Computed values

In$_4$GeSb$_2$Te (I$\bar{4}$2m) was studied in r²SCAN, where its density equals 5.51 g/cm³, its energy above competing phases equals -1 meV/atom and its cohesive energy equals 2.85 eV/atom.
Within r²SCAN+rVV10, La$_5$Sn$_2$Ge (Pbam) is found to have a density of 6.32 g/cm³, an energy above competing phases of 21 meV/atom, a cohesive energy of 4.87 eV/atom and a states at Fermi level of 0.51 per eV per atom.
CuTaS3 (Pnma) was studied in r²SCAN, where its density equals 5.68 g/cm³, its energy above competing phases equals -42 meV/atom and its cohesive energy equals 5.06 eV/atom.
Lu$_2$CSe (R$\bar{3}$m) was studied in r²SCAN, where its density equals 9.90 g/cm³, its energy above competing phases equals -99 meV/atom and its cohesive energy equals 6.10 eV/atom.
Ni$_{27}$Si$_{36}$N (Cm) (non-spin-polarized) was studied in r²SCAN, where its density equals 5.35 g/cm³, its cohesive energy equals 5.02 eV/atom and its states at Fermi level equals 0.296 per eV per atom.
Sc$_5$ZrCu$_4$ (P4mm) was studied in r²SCAN, where its density equals 5.13 g/cm³, its energy above competing phases equals 41 meV/atom, its cohesive energy equals 4.32 eV/atom and its states at Fermi level equals 0.70 per eV per atom.
SrSbSe$_3$ (P2$_1$2$_1$2$_1$) was studied in r²SCAN+rVV10, where its density equals 5.40 g/cm³, its energy above competing phases equals -18 meV/atom and its cohesive energy equals 3.70 eV/atom.
double perovskite La$_2$MgMnO$_6$ was studied in r²SCAN+U, where its density equals 6.43 g/cm³ and its energy above competing phases equals -77 meV/atom.
Within r²SCAN, Sc$_5$TaN$_6$ (C2/m) is found to have a density of 6.10 g/cm³, an energy above competing phases of 8 meV/atom, a cohesive energy of 6.81 eV/atom and a states at Fermi level of 0.19 per eV per atom.
Within r²SCAN+rVV10, Ac$_3$In$_{11}$ (Immm) is found to have a density of 8.20 g/cm³, an energy above competing phases of 8 meV/atom, a cohesive energy of 3.38 eV/atom and a states at Fermi level of 0.31 per eV per atom.
Within r²SCAN+D4, alpha-Bi$_2$Te$_3$ is found to have a density of 7.50 g/cm³ and an energy above competing phases of -64 meV/atom. In experiments on Bi2Te3 (R-3m), the density is 7.73 g/cm³ (298 K).
Within r²SCAN, Ag$_8$Au(BC$_4$N$_4$)$_7$(CN)$_4$ (Cm) is found to have a density of 2.22 g/cm³, an energy above competing phases of 598 meV/atom and a cohesive energy of 5.48 eV/atom.
Within r²SCAN, CaCdO2 (P4/mmm) is found to have a density of 5.74 g/cm³, an energy above competing phases of 2 meV/atom and a cohesive energy of 4.45 eV/atom.
Ti$_2$Cu (I4/mmm) was studied in r²SCAN, where its density equals 5.80 g/cm³, its energy above competing phases equals -21 meV/atom, its cohesive energy equals 4.54 eV/atom and its states at Fermi level equals 0.45 per eV per atom.
PdAl$_2$ (Fm$\bar{3}$m) was studied in r²SCAN, where its density equals 5.19 g/cm³, its energy above competing phases equals 38 meV/atom, its cohesive energy equals 4.40 eV/atom and its states at Fermi level equals 0.37 per eV per atom.
BaMg2Sb2 (P-3m1) was studied in r²SCAN, where its density equals 4.38 g/cm³, its energy above competing phases equals -112 meV/atom and its cohesive energy equals 3.08 eV/atom. In the lab, it shows a density of 4.47 g/cm³ (Al2CaSi2 type, X-ray density).
Within r²SCAN+D4, anti-CdI2-type Ti2O (P-3m1) is found to have a density of 5.13 g/cm³, an energy above competing phases of 9 meV/atom and a states at Fermi level of 0.31 per eV per atom. In the lab, Ti2O (P-3m1) shows a density of 5 g/cm³ (hexagonal, X-ray density).
Within r²SCAN+rVV10, YCrB$_4$ (Pbam) is found to have a density of 5.21 g/cm³, an energy above competing phases of -114 meV/atom, a cohesive energy of 6.27 eV/atom and a states at Fermi level of 0.04 per eV per atom. As measured, YCrB4 (Pbam) has a density of 5.14 g/cm³ (YCrB4 type).
Within r²SCAN, Li$_2$V$_6$O$_{13}$ (C2/m) is found to have a density of 3.80 g/cm³, an energy above competing phases of 51 meV/atom, a cohesive energy of 5.82 eV/atom and a states at Fermi level of 0.32 per eV per atom.
Within r²SCAN, K2Pt3O8 (C2/m) is found to have a density of 6.65 g/cm³, an energy above competing phases of 16 meV/atom, a cohesive energy of 4.10 eV/atom and a states at Fermi level of 0.08 per eV per atom.
Within r²SCAN, Pd15TiSe32 (P1) is found to have a density of 6.88 g/cm³, an energy above competing phases of 44 meV/atom, a cohesive energy of 3.41 eV/atom and a states at Fermi level of 0.18 per eV per atom.
Y$_3$InO (Pm$\bar{3}$m) was studied in r²SCAN, where its density equals 6.08 g/cm³, its energy above competing phases equals 15 meV/atom, its cohesive energy equals 5.09 eV/atom and its states at Fermi level equals 0.58 per eV per atom.
RbCaAs (P4/nmm) was studied in r²SCAN+rVV10, where its density equals 3.23 g/cm³, its energy above competing phases equals -90 meV/atom and its cohesive energy equals 3.08 eV/atom.
Ca2WO5 (Pnma) was studied in r²SCAN+rVV10, where its density equals 5.74 g/cm³, its energy above competing phases equals 59 meV/atom and its cohesive energy equals 6.36 eV/atom.